[DFT (r2SCAN)] ZrOs2 (P63/mmc): states at Fermi level with spin-orbit coupling = 0.85 per eV per atom, cohesive energy with spin-orbit coupling = 7.51 eV/atom
[DFT (r2SCAN)] Ag2CuPS4 (I-4): bulk modulus = 67 GPa
[DFT (r2SCAN)] LaZnSn (P63/mmc): interband ε2 (3 eV) = 16, interband ε2 (5 eV) = 9.0
[DFT (r2SCAN)] EuDyPd2In4 (Amm2): net moment without the 4f moments of Dy = 7.25 μB per formula unit, magnetisation without the 4f moments of Dy = 0.47 T, spin polarisation at Fermi level percent without the 4f moments of Dy = 31